DFT results

1. Si(110) surface with each outermost Si atom capped by one H atom, Cl atom (in ClMoO2; bonded to Mo) of the adsorbed product of the step Si-H* + MoO2Cl2 → Si-MoO2Cl* + HCl, coverage 0.80 × 10¹⁴ cm⁻²: HSE06 ΔSCF on r2SCAN+rVV10 geometries (remark: its lab check passed, but had no case like this; the product may have lower forms; less sure, as electrons probably drifted into a level that the hole pulls down) core-level Cl 2p3/2 binding energy (from the vacuum level of the adsorbate-free surface, calibrated to one measured line) 204.03 eV
2. bare TiN(100), Cl atom (bonded to Ti of the surface) of reacted HCl (split into Cl (on Ti) and H (on Ti)), coverage 0.86 per nm²: r2SCAN ΔSCF on r2SCAN+rVV10 geometries (remark: its lab check passed, but had no case like this; other products may be lower) core-level Cl 2p3/2 binding energy (from the Fermi level, calibrated to one measured line) 198.04 eV
3. am-SiO<sub>2</sub> with a surface OH concentration of 4.1 per nm², Cl atom (bonded to Al; accepting an H bond from O) of intact adsorbed AlMe2Cl, coverage 0.69 × 10¹⁴ cm⁻²: HSE06 ΔSCF on r2SCAN+rVV10 geometries (remark: its lab check passed, but had no case like this; one small patch, and a learned potential made the glass; the surface is metastable, as it has a lower form) core-level Cl 2p3/2 binding energy (from the vacuum level of the adsorbate-free surface, calibrated to one measured line) 204.26 eV
4. pristine iridium (111) substrate, Cl atom (bonded to Hf, and to Ir of the surface; one of 3 alike) of intact adsorbed HfCl4, coverage 0.98 × 10¹⁴ cm⁻²: PBEsol ΔSCF on r2SCAN+rVV10 geometries (remark: its lab check passed, but had no case like this) core-level Cl 2p3/2 binding energy (from the Fermi level, calibrated to one measured line) 198.42 eV
5. bare Co(0001), Cl atom (in Cl2MoO; bonded to Mo, and to Co of the surface) of reacted MoOCl4 (split into Cl2MoO (on Co) and 2 × Cl (on Co)), coverage 1.19 per nm²: PBEsol ΔSCF on r2SCAN+rVV10 geometries (remark: its lab check passed, but had no case like this; other products may be lower) core-level Cl 2p3/2 binding energy (from the Fermi level, calibrated to one measured line) 198.76 eV
6. gaseous carbon tetrachloride (CCl4), Cl atom (bonded to C; one of 4 alike), one molecule in free space: PBEsol ΔSCF on r2SCAN+rVV10 geometries core-level Cl 2p3/2 binding energy (from the vacuum level, calibrated to one measured line) 206.86 eV, core-level Cl 2p3/2 binding-energy shift (relative to Cl bonded to H in gaseous HCl) -0.53 eV
7. hydroxylated m-HfO<sub>2</sub>(-111) slab with 2.3 singly coordinated and 2.3 bridge-bonded OH groups per nm² of surface, Cl atom (in ClMoO2; bonded to Mo) of the adsorbed product of the step O-H* + MoO2Cl2 → O-MoO2Cl* + HCl, coverage 0.76 × 10¹⁴ cm⁻²: PBEsol ΔSCF on r2SCAN+rVV10 geometries (remark: its lab check passed, but had no case like this; the product may have lower forms) core-level Cl 2p3/2 binding energy (from the vacuum level of the adsorbate-free surface, calibrated to one measured line) 204.39 eV
8. bare a-InGaZnO<sub>4</sub>, Cl atom (bonded to In) of intact adsorbed InCl3, coverage 0.86 × 10¹⁴ cm⁻²: r2SCAN ΔSCF on r2SCAN+rVV10 geometries (remark: its lab check passed, but had no case like this; one small patch, and a learned potential made the glass) core-level Cl 2p3/2 binding energy (from the vacuum level of the adsorbate-free surface, calibrated to one measured line) 204.17 eV